First-principles data

crystal; space group; method; remark; result
Al8Cu4Er; I4/mmm; r2SCAN; metallic, and in good metals electrons carry most of the heat; "bulk over shear modulus 1.58; longitudinal sound speed 6.23 km/s; transverse sound speed 3.65 km/s; mean sound speed 4.04 km/s; Debye temperature 490 K; minimum lattice thermal conductivity 1.2 W/(m K)"
Bi4Pd4Hf3; I-42m; r2SCAN; -; volume 24.0 Å³ per atom